Computed values

Ac<sub>2</sub>SrTe<sub>2</sub>Se (Immm) was studied in r2SCAN+rVV10, from the optical spectrum, where its Drude plasma frequency equals 4.21 eV.